Computed values

We ran r2SCAN, harmonic on tetragonal intermetallic ZrNb8 [I4/mmm, #139] and found that its min ω_opt(Γ) (r2SCAN, < 0 if imaginary) is 99 1/cm, its r2SCAN frequency of the highest-lying Γ phonon before the LO-TO correction is 215 1/cm, its ω_min at cell-doubling q-points (r2SCAN, negative if imaginary) is 35 1/cm, its r²SCAN minimum phonon frequency (negative if imaginary, otherwise set to 0) is 0 1/cm, its maximum phonon frequency (r2SCAN) is 215 1/cm and its average phonon frequency (r2SCAN) is 138 1/cm.
When orthorhombic CrHfSbO6 [Pnc2, #30] is calculated with r2SCAN+U, the net spin moment is 0.00 μ_B/atom.